DFT results

formula, symmetry, theory, number of electrons in occupied 4s states per Ge atom, Ge 4s-band center vs. EF (occupied states) [eV], number of electrons in occupied 4p states per Ge atom, Ge 4p-band center vs. EF (occupied states) [eV]
tetragonal SnCu4Ca2Ge3, No. 115, r2SCAN, 1.6, -8.63, 3.5, -2.92